{"formula": "AlN (wurtzite), Y content 41.7% of cation sites", "case": "σ = 0, single SQS configuration, Al₂₈Y₂₀N₄₈", "xc": "HSE06", "remark": "this method missed its lab check", "theoretical E_g (counting any defect levels) [eV]": 3.63}